Calculated properties

formula; case; theory; remark; piezo coefficient d31 [pm/V]; piezo coefficient d32 [pm/V]; piezo coefficient d15 [pm/V]; piezo coefficient d24 [pm/V]
polar orthorhombic (Pca21) HfO2 with Na on 6.25% of the cation sites and compensating vacancies on 4.69% of the O sites; stress-free, one quasi-random Hf30Na2O61 cell, single domain, axis 1 the long one and 3 along the polarization as counted from fluorite; DFT-r2SCAN; not checked against measurements; 5.9; -5.0; 6.2; 13.3
polar Pca2₁ phase of Hf0.5Zr0.5O2 with 12.5 cat.% Ho and compensating vacancies on 3.12% of O sites; stress-free, one Hf14Zr14Ho4O62 SQS, monodomain, 1 = long axis, 3 = polarization direction with fluorite as the nonpolar reference; r2SCAN+rVV10; not checked against measurements; 2.5; -3.5; 3.9; 10.2